Simulation summary

wurtzite beryllium oxide, Fe dopant on a Be site
functional: DD-RSH-CAM
shortest Fe–O bond length, q = -1: 1.98 Å
Fe displacement from the ideal lattice site, charge state -1: 0.01 Å
shortest Fe–O bond length, q = -2: 1.98 Å
Fe displacement from the ideal lattice site, charge state -2: 0.16 Å
shortest Fe–O bond length, q = -4: 1.98 Å
Fe displacement from the ideal lattice site, charge state -4: 0.08 Å

B-Ta2O5 [C2/c], Fe on Ta's site
functional: HSE06
shortest Fe–O bond length, q = +1: 1.65 Å
Fe displacement from the ideal lattice site, charge state +1: 0.23 Å
shortest Fe–O bond length, q = -1: 1.93 Å
Fe displacement from the ideal lattice site, charge state -1: 0.15 Å
shortest Fe–O bond length, q = -2: 1.86 Å
Fe displacement from the ideal lattice site, charge state -2: 0.01 Å

MgZnO2 [Pmc21], Fe on Mg's site, an ordered alloy
functional: r2SCAN
shortest Fe–O bond length, q = 0: 1.98 Å
Fe displacement from the ideal lattice site, charge state 0: 0.05 Å

magnesium aluminate spinel [Fd-3m], Fe interstitial
functional: r2SCAN
shortest Fe–O bond length, q = +3: 1.91 Å
shortest Fe–O bond length, q = +2: 1.87 Å
shortest Fe–O bond length, q = +1: 1.94 Å
shortest Fe–O bond length, q = 0: 1.80 Å
shortest Fe–O bond length, q = -1: 1.93 Å